Task: estimate the harmonic transition-state theory on optB88-vdW//rev-vdW-DF2 result for the reaction Mo(CH2CHCH2)Cp(CO)2* → MoCp(CO)2* + CH2CHCH2* on Mo(321) precovered with 10.8 NH per nm² (1.67 nm² cell) (remark: the same calculation in rev-vdW-DF2 missed its lab check on clean surfaces' barriers; only an estimate, as no saddle converged; may be too fast, as any rise to the separated fragments isn't counted).
Answer: log10 of the reactive sticking coefficient at 300 °C, neglecting site blocking by the layer -8.6

Q: What does harmonic transition-state theory on RPBE//rev-vdW-DF2 give for the reaction (CH3)2NNH2* → CH3N(CH2)NH2* + H* on Ru(0001) precovered with 1.3 hfac per nm² (1.59 nm² cell, hfac: hexafluoroacetylacetonate) (remark: any barrier to entering the layer is left out; may be too fast, as any rise to the separated fragments isn't counted)?
A: The log10 of the reactive sticking coefficient at 300 °C, neglecting site blocking by the layer is -3.2.

Task: estimate the harmonic transition-state theory on RPBE//rev-vdW-DF2 result for the reaction Al(CH3)2Cl* → Al(CH3)2* + Cl* on Al-terminated γ-TiAl(110) precovered with 7.3 Br per nm² (lateral cell area: 1.37 nm²) (remark: the layer has a lower arrangement that the search missed; the surface itself rearranges; may include a further rebuilding of the surface; any barrier to entering the layer is left out; may be too fast, as any rise to the separated fragments isn't counted).
Answer: log10 of the reactive sticking coefficient at 300 °C, neglecting site blocking by the layer -9.2

Task: estimate the harmonic transition-state theory on optB88-vdW//rev-vdW-DF2 result for the reaction RhCl(CO)2* → Rh(CO)2* + Cl* on Si-terminated MnP-type RhSi(011) (axes b < a < c) precovered with 12.6 Si per nm² (lateral cell area: 1.58 nm²) (remark: the same calculation in rev-vdW-DF2 missed its lab check on clean surfaces' barriers; the saddle has no imaginary mode on a rigid slab; the search may have missed a lower arrangement of the layer; the saddle is mainly another motion than the bond's breaking; may be too fast, as any rise to the separated fragments isn't counted).
Answer: log10 γ at 300 °C, γ = reaction probability per gas-surface collision 0.0